Q: What does r²SCAN on r²SCAN+rVV10 geometries give for an N atom (in C2H8AlN2; bonded to 2 H and N; accepting an H bond from N) of the adsorbed product of the step N-AlEt2* + N2H4 → N-AlEt(NHNH2)* + C2H6 (earlier: AlEt3 monomer binds at N-H and loses Et as C2H6) on (10-10) surface of AlN with one NH2 group bound to each outermost aluminum atom and one hydrogen atom to each outermost nitrogen atom (at a coverage of 1.08/nm²) (remark: the product may have lower forms)?
A: The Bader charge of N (ground state) is -0.80 e, the Bader charge of N (with the core hole, counting its charge) is -0.92 e and the adsorbate's gain of Bader electrons with the core hole (which overstates the charge transfer) is 0.14.